How well do first-principles methods describe ThGeSe (P4/nmm)?

Density: calculated: r²SCAN+rVV10 8.81 g/cm³ | experiment: 8.91 g/cm³ (from X-ray cell); 8.75 g/cm³ (experimental density)